DFT results

compound & symmetry & system & method & remark & result & measured \\
\hline
TiTaN2 & P-3m1 & - & PET-OMAD-S (machine-learned potential) & - & volume 10.1 Å³ per atom & - \\
wurtzite ZnO & P63mc & - & r2SCAN meta-GGA & - & lattice constant a 3.235 Å; lattice constant c 5.211 Å; density 5.721 g/cm³; mean distance to the nearest neighbour 1.970 Å; mean distance from Zn to its 4 nearest neighbours 1.972 Å & a = 3.249, c = 5.207 Å (wurtzite, 300 K), density = 5606 kg/m³ (hexagonal, 293 K) \\
rock-salt SnAs & Fm-3m & at 3 GPa & PET-OMAD-S (machine-learned potential) & without LO-TO splitting & top optical phonon 113 cm⁻¹ & - \\
Al2B3N5 & Imm2 & at 9 GPa & DFT-LDA & - & calculated smallest direct gap 3.167 eV & - \\
TaCuGe2 & P4/nmm & - & DFT (PBEsol) & - & energy of formation -0.23 eV per atom & - \\
Rb2FeIr3As4 & C222 & - & DFT (PBEsol) & - & volume 21.7 Å³ per atom & - \\
TaVCN & Imm2 & - & MACE-MPA-0 (machine-learned potential) & without LO-TO splitting & top optical phonon 497 cm⁻¹ & - \\
Cs2KCl3 & P-3m1 & - & PET-MAD-S 1.6 (machine-learned potential) & - & volume 38.5 Å³ per atom & - \\